Calculated properties

GaAl5P3Bi3 [#25]
functional: PET-OMAD-S (machine-learned potential)
remark: without LO-TO splitting
highest-frequency Γ mode without LO–TO splitting: 408 cm^-1

Cd2Ti [#191]
functional: LDA
remark: without LO-TO splitting
highest-frequency Γ mode without LO–TO splitting: 196 cm^-1

MgTe [#166], +1% biaxial strain in the (0001) plane
functional: MACE-MPA-0+D3(BJ) (machine-learned potential)
remark: without LO-TO splitting
highest-frequency Γ mode without LO–TO splitting: 248 cm^-1

CrB-type YCo [Cmcm]
functional: PBEsol
remark: without LO-TO splitting
highest-frequency Γ mode without LO–TO splitting: 261 cm^-1

ScYGe2O7 [#5], -2.4% biaxial strain in the (001) plane, other dimensions held
functional: r2SCAN
remark: without LO-TO splitting
highest-frequency Γ mode without LO–TO splitting: 947 cm^-1

PbV3 [#223], on the lattice of V3Pt
functional: PET-OMat-S (machine-learned potential)
remark: without LO-TO splitting
highest-frequency Γ mode without LO–TO splitting: 300 cm^-1

Cd2AgSc [#225], on the lattice of ScAgZn2
functional: r2SCAN
remark: without LO-TO splitting
highest-frequency Γ mode without LO–TO splitting: 281 cm^-1

ZrTiMn4 [F-43m]
functional: PBEsol
remark: without LO-TO splitting
highest-frequency Γ mode without LO–TO splitting: 359 cm^-1

Pd2ZrO6 [#162], -0.5% uniaxial strain along [1-100]
functional: r2SCAN
remark: without LO-TO splitting
highest-frequency Γ mode without LO–TO splitting: 729 cm^-1

TiIrGe [P-6m2], -0.75% uniaxial strain along [0001]
functional: PET-OMat-S (machine-learned potential)
remark: without LO-TO splitting
highest-frequency Γ mode without LO–TO splitting: 256 cm^-1

Zn2Au4YLa5 [#107]
functional: r2SCAN
remark: without LO-TO splitting
highest-frequency Γ mode without LO–TO splitting: 144 cm^-1

ordered Mg0.75Zn0.25S0.25Te0.75 [#160]
functional: PBEsol
remark: without LO-TO splitting
highest-frequency Γ mode without LO–TO splitting: 297 cm^-1